First-principles data

We ran PET-OMat-S (machine-learned potential) on cubic cadmium selenide (space group F-43m) ((110) biaxial strain, ε∥ = -3%, ε⊥ = 0) and found that its energy difference ΔE with respect to the unstrained lattice is 18.14 meV atom⁻¹ and its average in-plane normal stress (+ tensile, − compressive) is -3.447 GPa. When Ge3C (space group R3m) (-2.25% uniaxial strain along [11-20]) is calculated with PET-OMat-S (machine-learned potential), the energy difference ΔE with respect to the unstrained lattice is 2.864 meV atom⁻¹ and the axial stress under uniaxial loading (tensile positive) is -2.255 GPa. When AlGaN2 (space group R3m) (-1.6% biaxial strain parallel to (0001)) is calculated with PBEsol, the energy difference ΔE with respect to the unstrained lattice is 8.362 meV atom⁻¹ and the average in-plane normal stress (+ tensile, − compressive) is -7.854 GPa. When B3N2P (space group I-4m2) (+0.75% biaxial strain parallel to (110)) is calculated with PBEsol, the energy difference ΔE with respect to the unstrained lattice is 1.622 meV atom⁻¹ and the average in-plane normal stress (+ tensile, − compressive) is 4.638 GPa. When beta-cristobalite silicon dioxide (space group I-42d) (uniaxially strained by +1% along [110]) is calculated with non-SCC DFTB (tight binding), the energy difference ΔE with respect to the unstrained lattice is 0.214 meV atom⁻¹ and the axial stress under uniaxial loading (tensile positive) is 0.489 GPa. We ran r2SCAN+D3(BJ) on CaCdAsH (space group P63mc) (uniaxially strained by +1% along [11-20]) and found that its energy difference ΔE with respect to the unstrained lattice is 0.537 meV atom⁻¹ and its axial stress under uniaxial loading (tensile positive) is 0.868 GPa. We ran r2SCAN on MgZn2SSe2 (space group I-4m2) (+3% biaxial strain parallel to (100)) and found that its energy difference ΔE with respect to the unstrained lattice is 14.46 meV atom⁻¹ and its average in-plane normal stress (+ tensile, − compressive) is 3.422 GPa. We ran PET-OMAD-S (machine-learned potential) on wurtzite zinc(II) sulfide (uniaxially strained by -2.4% along [11-20]) and found that its energy difference ΔE with respect to the unstrained lattice is 3.453 meV atom⁻¹ and its axial stress under uniaxial loading (tensile positive) is -2.378 GPa. When aluminium oxide (space group R3m) (+1.2% biaxial strain parallel to (10-10)) is calculated with rigid-ion Morse (force field), the energy difference ΔE with respect to the unstrained lattice is 2.272 meV atom⁻¹ and the average in-plane normal stress (+ tensile, − compressive) is 3.419 GPa. When CdZn3S4 (space group Amm2) (+1.6% biaxial strain in the (001) plane, other dimensions held) is calculated with Stillinger-Weber (force field), the energy difference ΔE with respect to the unstrained lattice is 6.120 meV atom⁻¹ and the average in-plane normal stress (+ tensile, − compressive) is 2.875 GPa. When LaPdCuZn (space group R3m) (-1.2% biaxial strain in the (11-20) plane) is calculated with PET-OMat-S (machine-learned potential), the energy difference ΔE with respect to the unstrained lattice is 2.038 meV atom⁻¹ and the average in-plane normal stress (+ tensile, − compressive) is -1.383 GPa. When LaPtI (space group P-3m1) ((0001) biaxial strain, ε∥ = +2.25%, ε⊥ = 0) is calculated with rev-vdW-DF2, the energy difference ΔE with respect to the unstrained lattice is 8.790 meV atom⁻¹ and the average in-plane normal stress (+ tensile, − compressive) is 1.866 GPa. When Zn2Hg2SeTe3 (space group P3m1) (-2.4% biaxial strain parallel to (10-10)) is calculated with SG4, the energy difference ΔE with respect to the unstrained lattice is 8.060 meV atom⁻¹ and the average in-plane normal stress (+ tensile, − compressive) is -1.794 GPa. When CsNaPdH2 (space group I4mm) (+0.75% biaxial strain in the (001) plane) is calculated with r2SCAN+D3(BJ)-ATM, the energy difference ΔE with respect to the unstrained lattice is 0.304 meV atom⁻¹ and the average in-plane normal stress (+ tensile, − compressive) is 0.292 GPa. We ran r2SCAN on B8 barium monoxide ((10-10) biaxial strain, ε∥ = +2%, ε⊥ = 0) and found that its energy difference ΔE with respect to the unstrained lattice is 7.955 meV atom⁻¹ and its average in-plane normal stress (+ tensile, − compressive) is 3.272 GPa. We ran PET-OMat-S (machine-learned potential) on HgZnSn2Sb4 (space group I-4) (+1.5% shear deformation between [110] and [001]) and found that its energy difference ΔE with respect to the unstrained lattice is 0.529 meV atom⁻¹ and its σ_shear is 0.344 GPa. We ran SevenNet-l3i5 (machine-learned potential) on Y2O2Te (space group I4/mmm) (-0.8% uniaxial strain along [100]) and found that its energy difference ΔE with respect to the unstrained lattice is 0.521 meV atom⁻¹ and its axial stress under uniaxial loading (tensile positive) is -1.054 GPa. When cinnabar (HgS) (space group P3221) (+1.6% biaxial strain in the (11-20) plane, other dimensions held) is calculated with rVV10, the energy difference ΔE with respect to the unstrained lattice is 2.358 meV atom⁻¹ and the average in-plane normal stress (+ tensile, − compressive) is 0.895 GPa. We ran PET-OMAD-S (machine-learned potential) on dolomite CaMgC2O6 (space group R-3) (+1.5% uniaxial strain along [0001]) and found that its energy difference ΔE with respect to the unstrained lattice is 0.604 meV atom⁻¹ and its axial stress under uniaxial loading (tensile positive) is 1.186 GPa. We ran PET-MAD-S 1.6 (machine-learned potential) on K3ZnF6 (space group P-1) (-1.5% biaxial strain in the (001) plane) and found that its energy difference ΔE with respect to the unstrained lattice is 0.912 meV atom⁻¹ and its average in-plane normal stress (+ tensile, − compressive) is -0.539 GPa. When Sr3Ca3GeO8 (space group C2/m) ((001) biaxial strain, ε∥ = +3%, ε⊥ = 0) is calculated with rigid-ion Morse (force field), the energy difference ΔE with respect to the unstrained lattice is 18.03 meV atom⁻¹ and the average in-plane normal stress (+ tensile, − compressive) is 5.691 GPa. When TiSi2-type RuAl2 (uniaxially strained by -0.75% along [010]) is calculated with mBEEF, the energy difference ΔE with respect to the unstrained lattice is 0.891 meV atom⁻¹ and the axial stress under uniaxial loading (tensile positive) is -2.497 GPa. When GaIn3As4 (space group P-3m1) (+3% shear deformation between [1-100] and [0001]) is calculated with HSE06, the energy difference ΔE with respect to the unstrained lattice is 1.229 meV atom⁻¹ and the σ_shear is 0.540 GPa. When In4AsPSb2 (space group I-4) (uniaxially strained by +2% along [001]) is calculated with PBEsol, the energy difference ΔE with respect to the unstrained lattice is 1.592 meV atom⁻¹ and the axial stress under uniaxial loading (tensile positive) is 0.860 GPa. When tetradymite-type Bi2Te2Se (uniaxial ε_[1-100] = +3%, ε⊥ = 0) is calculated with rVV10, the energy difference ΔE with respect to the unstrained lattice is 6.511 meV atom⁻¹ and the axial stress under uniaxial loading (tensile positive) is 1.986 GPa. We ran vdW-DF-cx on AlSiCN (space group P3m1) ((0001) biaxial strain, ε∥ = +2.4%, ε⊥ = 0) and found that its energy difference ΔE with respect to the unstrained lattice is 19.46 meV atom⁻¹ and its average in-plane normal stress (+ tensile, − compressive) is 11.63 GPa. When InAl3N4 (space group Amm2) (+3% biaxial strain in the (001) plane, other dimensions held) is calculated with r2SCAN, the energy difference ΔE with respect to the unstrained lattice is 25.15 meV atom⁻¹ and the average in-plane normal stress (+ tensile, − compressive) is 11.13 GPa. When YGaAl2N4 (space group Pmm2) (+2.4% uniaxial strain along [010]) is calculated with PBEsol, the energy difference ΔE with respect to the unstrained lattice is 2.355 meV atom⁻¹ and the axial stress under uniaxial loading (tensile positive) is 2.465 GPa. We ran GFN1-xTB (tight binding) on GaAl2PAs2 (space group I-4m2) (-2% uniaxial strain along [001]) and found that its energy difference ΔE with respect to the unstrained lattice is 1.494 meV atom⁻¹ and its axial stress under uniaxial loading (tensile positive) is -1.061 GPa. When In3GaAlSb5 (space group R3m) (+3% shear deformation between [0001] and [1-100]) is calculated with HSE12s+SOC, the energy difference ΔE with respect to the unstrained lattice is 2.215 meV atom⁻¹ and the σ_shear is 0.724 GPa. When inverse Heusler Mn2RuSn (space group F-43m) (-1.5% biaxial strain parallel to (111)) is calculated with SevenNet-l3i5 (machine-learned potential), the energy difference ΔE with respect to the unstrained lattice is 2.125 meV atom⁻¹ and the average in-plane normal stress (+ tensile, − compressive) is -1.540 GPa. We ran r2SCAN on Ba3Sb2O8 (space group R-3m) (+1.2% biaxial strain parallel to (0001)) and found that its energy difference ΔE with respect to the unstrained lattice is 1.606 meV atom⁻¹ and its average in-plane normal stress (+ tensile, − compressive) is 1.194 GPa.